{"formula": "triclinic RuAs4", "sg": "P-1", "xc": "SevenNet-l3i5 (machine-learned potential)", "shear modulus (Hill average) [GPa]": 32.64, "Young's modulus (Hill average) [GPa]": 88.91, "highest zone-centre vibration of the computed cell [cm⁻¹]": 261.9, "Poisson's ratio (Hill average)": 0.362, "longitudinal speed of sound in a polycrystal [km/s]": 4.707, "transverse speed of sound in a polycrystal [km/s]": 2.191}